1. CoMnS₃ (100) [P2₁/m], 17.0 Å film: DFT-r2SCAN DOS within ~0.2 eV of E_F 0.295 states/eV per atom, spin polarization near the Fermi level 99.81 %, maximum site-projected spin moment 3.732 Bohr magnetons
2. Nb₃IrPt₂ [P4/mmm]: HISS DOS within ~0.2 eV of E_F 0.493 states/eV per atom